[PET-MAD-S 1.6 (machine-learned potential)] SrHfSe3 (P-1), on the lattice of BaHfSe3 (remark: without LO-TO splitting): highest zone-center phonon frequency = 215 cm⁻¹
[PET-OMAD-S (machine-learned potential)] intermetallic CuNi2Al3 (P4/mmm, no. 123) (remark: without LO-TO splitting): highest zone-center phonon frequency = 348 cm⁻¹
[r2SCAN+D3(BJ)] BaClBr (Pnma, no. 62) (remark: without LO-TO splitting): highest zone-center phonon frequency = 165 cm⁻¹
[DFT (PBEsol)] Cu2GaAlSe4 (copper gallium aluminum selenide) (I-4, no. 82) (remark: without LO-TO splitting): highest zone-center phonon frequency = 342 cm⁻¹
[r2SCAN meta-GGA] AuAgCl6 (gold silver chloride) (R-3, no. 148), -1% isotropic strain within the (0001) plane (remark: without LO-TO splitting): highest zone-center phonon frequency = 309 cm⁻¹
[r2SCAN meta-GGA] intermetallic Hf2Mo (I4/mmm, no. 139), at the lattice parameters of Ti2Mo (remark: without LO-TO splitting): highest zone-center phonon frequency = 200 cm⁻¹
[HSE06 hybrid DFT] LuHfN (lutetium hafnium nitride) (P-6m2, no. 187), at the lattice parameters of ScHfN (remark: without LO-TO splitting): highest zone-center phonon frequency = 604 cm⁻¹
[MACE-MPA-0 (machine-learned potential)] KCd2InSe4 (I-42m), +3% biaxial strain in the (001) plane (remark: doubtful: it relaxed to a cell whose proportions differ from the given one's by over 8%; without LO-TO splitting): highest zone-center phonon frequency = 199 cm⁻¹
[rVV10] 1T-HfTe2 (P-3m1), at 0.5 GPa (remark: without LO-TO splitting): highest zone-center phonon frequency = 171 cm⁻¹
[HSEsol] intermetallic Ta2Ru (I4/mmm, no. 139) (remark: without LO-TO splitting): highest zone-center phonon frequency = 217 cm⁻¹
[PET-MAD-S 1.6 (machine-learned potential)] TiRhPt (P63/mmc) (remark: without LO-TO splitting): highest zone-center phonon frequency = 226 cm⁻¹
[rev-vdW-DF2] LiO2Cl (Cmcm, no. 63), under 1 GPa (remark: doubtful: the differences between the cells may be largely numerical noise or rounding; without LO-TO splitting): highest zone-center phonon frequency = 756 cm⁻¹
[HSE06 hybrid DFT] Ni2PdS4 (Cmmm), at 3 GPa (remark: without LO-TO splitting): highest zone-center phonon frequency = 360 cm⁻¹
[r2SCAN meta-GGA] In5Ga2As3Sb4 (R3m, no. 160) (remark: without LO-TO splitting): highest zone-center phonon frequency = 243 cm⁻¹
[MACE-MPA-0+D3(BJ) (machine-learned potential)] SnGe (P3m1) (remark: without LO-TO splitting): highest zone-center phonon frequency = 224 cm⁻¹
[DFT (PBEsol)] AgCuCdSnSeS3 (P1), +3% biaxial strain in the (010) plane (remark: without LO-TO splitting): highest zone-center phonon frequency = 300 cm⁻¹
[DFT-LDA] TiMoTe4 (titanium molybdenum telluride) (P-6m2, no. 187) (remark: without LO-TO splitting): highest zone-center phonon frequency = 287 cm⁻¹
[HSE06 hybrid DFT] beta-MoGe2 (I4/mmm), +1.5% shear strain between [001] and [100] (remark: without LO-TO splitting): highest zone-center phonon frequency = 279 cm⁻¹
[DFT (PBEsol)] BaAu2SiTe3Se (P1), -1.6% uniaxial strain along [100] (remark: without LO-TO splitting): highest zone-center phonon frequency = 378 cm⁻¹
[DFT (PBEsol)] intermetallic LaAgMgAl4 (P4/mmm, no. 123) (remark: without LO-TO splitting): highest zone-center phonon frequency = 293 cm⁻¹
[HSE06 hybrid DFT] intermetallic Zr2TiAu (P4/mmm, no. 123), -1.6% isotropic strain within the (100) plane (remark: without LO-TO splitting): highest zone-center phonon frequency = 252 cm⁻¹
[SevenNet-0 (machine-learned potential)] cubic Laves phase YbCo2, +3% isotropic strain within the (001) plane (remark: without LO-TO splitting): highest zone-center phonon frequency = 213 cm⁻¹
[DFT (PBEsol)] Mg2HgZn2Se5 (magnesium mercury zinc selenide) (I-4m2, no. 119), under 1.5 GPa (remark: without LO-TO splitting): highest zone-center phonon frequency = 338 cm⁻¹
[DFT-LDA] intermetallic NbPd2Al (P4/mmm, no. 123) (remark: without LO-TO splitting): highest zone-center phonon frequency = 323 cm⁻¹
[r2SCAN meta-GGA] MnCo2Sn (Fm-3m), -1.5% uniaxial strain along [110] (remark: without LO-TO splitting): highest zone-center phonon frequency = 259 cm⁻¹
[HSE06 hybrid DFT] Ba2P (I41/amd) (remark: without LO-TO splitting): highest zone-center phonon frequency = 206 cm⁻¹
[rVV10] YLu2F3Br6 (C2/m, no. 12), -1% uniaxial deformation along [001] (remark: without LO-TO splitting): highest zone-center phonon frequency = 510 cm⁻¹
[DFT (PBEsol)] KTlSeS (Ima2, no. 46), under uniaxial strain of +2.25% in the [010] direction, other dimensions fixed (remark: without LO-TO splitting): highest zone-center phonon frequency = 267 cm⁻¹
[DFT (PBEsol)] Mo6Sn2O (molybdenum tin oxide) (P-3m1, no. 164) (remark: without LO-TO splitting): highest zone-center phonon frequency = 405 cm⁻¹
[PET-OMat-S (machine-learned potential)] δ-Pd2Al3, +1% isotropic strain within the (11-20) plane (remark: without LO-TO splitting): highest zone-center phonon frequency = 312 cm⁻¹
[HSE06 hybrid DFT] Ru2NiAl3 (P-3m1), at 2.5 GPa (remark: without LO-TO splitting): highest zone-center phonon frequency = 369 cm⁻¹
[r2SCAN meta-GGA] V2Sn (I4/mmm), +2% biaxial strain in the (100) plane (remark: without LO-TO splitting): highest zone-center phonon frequency = 287 cm⁻¹